DFT results

Calculations on Ca4SO3 [Pm-3m] with r²SCAN (remark: doubtful: it includes the strain energy of another functional's geometry) yield a ΔH_mix relative to CaO (Fm-3m) and CaS (Fm-3m) of 266.8 meV/atom.